Computed values

Pu2TeF3 (space group C2/m) | r²SCAN | N(EF) including spin-orbit coupling 0.67 per eV per atom
WPd5Pt6 (space group Immm) | r²SCAN | N(EF) including spin-orbit coupling 1.03 per eV per atom